Computed values

ScLiO2 (space group #141) by DD-r2SCANH -> excess of the smallest direct bandgap over the fundamental bandgap at the DD-r2SCANH level 0.02 eV